With r2SCAN+U ΔSCF, scaled to measurement, we obtain for KLiSiF6 [F-43m, No. 216] an estimated E_abs (Eu²⁺, lowest 4f→5d) of 4.03 eV.
With r2SCAN+rVV10, we obtain for calcium lead chloride (CaPbCl6) [P312, No. 149] a theoretical energy band gap of 1.89 eV.
With VASP (PBEsol), we obtain for −0.3% strained AlAs with Be doping of 5 × 10¹⁶ cm⁻³ (remark: the next with an even envelope) an energy separation to the next level of 11.0 meV.
Calculations on the (111) surface of Ca2GaON [P4/nmm, No. 129] with r²SCAN yield a vacuum work function of 3.26 eV.